Compound  Space group  Case  Method  Remark  Result
Ba$_{3}$La$_{3}$MgSe$_{8}$  R$\bar{3}$m  neutral $\mathrm{La_{Ba}}$, 30-atom simulation cell, with respect to the elemental phases  r²SCAN+SOC  doubtful: it includes the strain energy of another functional's geometry  formation energy 0.4 eV
AuIn2  Fm-3m  Ti substituting for In, 6.25% Ti  PBEsol  -  density of electronic states g(E) within roughly 0.4 eV on either side of the Fermi level 0.413 states/eV per atom
SbSeCl  P63mc  sheet, 2 layers  LDA  doubtful  ionization energy 6.6 eV
C$_{4}$CrTi$_{3}$  R$\bar{3}$m  neutral $\mathrm{V_{C}}$ (next to 3 Cr and 3 Ti), 32-atom supercell  r²SCAN  -  avg. 1NN radial relaxation around the defect (+ outward, − inward) 0.092 Å; largest displacement of a host atom 0.114 Å
CaGe$_{2}$Pd$_{4}$ (001) surface  P4$_{2}$/mnm  3.9 Å slab  PET-OMat-S (machine-learned potential)  -  surface energy γ 1.1 J/m^2
AgAu$_{4}$Ga$_{2}$La (11$\bar{2}$0) surface  R$\bar{3}$m  11.1 Å slab  HSEsol  doubtful  density of electronic states g(E) within roughly 0.2 eV on either side of the Fermi level 0.361 states/eV per atom
Ir7Co  Fm-3m  Ni substituting for Co, 1 in 4  r²SCAN  -  substitutional energy 0.1 eV
Fe$_{4}$Ga$_{4}$Y$_{3}$ (001) surface  I$\bar{4}$3m  3.6 Å slab  PBEsol  -  magnetization M 0.7 Bohr magnetons per atom